DFT results

GaSb [P42/mnm] by DFT-r2SCAN -> formation enthalpy -0.1 eV per atom [lab value: GaSb (F-43m): formation enthalpy -41.8 kJ/mol (298 K)]
In6P5Sb [C222] by PET-MAD-S 1.6 (machine-learned potential) -> formation enthalpy -0.3 eV per atom
Au2AgGa [P4/mmm] by SCAN+rVV10 -> formation enthalpy -0.1 eV per atom
Cd3BeS2Se2 [R3m] by DFT (LDA) -> formation enthalpy -0.6 eV per atom
Ag7Pt [Fm-3m] by DFT-PBEsol -> formation enthalpy 0.0 eV per atom
LuB2C2 [I4/mcm] by PET-MAD-S 1.6 (machine-learned potential) -> formation enthalpy -0.5 eV per atom
AlSbO4 [P21] by SCAN (remark: doubtful: it includes the strain energy of another functional's geometry) -> formation enthalpy -2.1 eV per atom
In3B2P3As2 [Imm2] by DFT-HSE06 (remark: doubtful: it includes the strain energy of another functional's geometry) -> formation enthalpy 0.0 eV per atom
MgP2O6 [C2/m] by rMS-RPBEl -> formation enthalpy -2.1 eV per atom
CdAlInGeSbAs3 [P1] by DFT-r2SCAN -> formation enthalpy -0.3 eV per atom
YZrP2 [R-3m] by DFT (LDA) -> formation enthalpy -1.6 eV per atom
Ba3Mg3AsN2H3 [R3] by DFT-r2SCAN -> formation enthalpy -0.7 eV per atom
HfScCu [P4/nmm] by revTPSS (remark: doubtful: it includes the strain energy of another functional's geometry) -> formation enthalpy -0.1 eV per atom
Ir2O3 [R-3c] by r²SCAN+D3(BJ)-ATM -> formation enthalpy -0.5 eV per atom
Zr2TaVN4 [P3m1] by DFT-r2SCAN -> formation enthalpy -1.5 eV per atom
RhAuCu4 [F-43m] by DFT-r2SCAN -> formation enthalpy 0.1 eV per atom
Te4Sb3AsI4 [Cm] by HSE06+D3(BJ) -> formation enthalpy -0.4 eV per atom
ordered Rb0.5K0.5F [Fm-3m] by DFT-r2SCAN -> formation enthalpy -2.8 eV per atom
FeTaTe3 [P21/m] by DFT (LDA) (remark: doubtful: it includes the strain energy of another functional's geometry) -> formation enthalpy -0.1 eV per atom
Cs2CaCd2S4 [C2/m] by r²SCAN+SOC (remark: doubtful: it includes the strain energy of another functional's geometry) -> formation enthalpy -1.4 eV per atom
FeCo2PdN [P4/mmm] by OFR2 -> formation enthalpy -0.1 eV per atom
KFeO3 [R3] by DFT-PBEsol -> formation enthalpy -1.4 eV per atom
ordered Mg0.5Zn0.5Se [R-3m] by r²SCAN+D3(BJ) -> formation enthalpy -1.0 eV per atom
BaIn2 [P63/mmc] by MACE-MPA-0 (machine-learned potential) -> formation enthalpy -0.5 eV per atom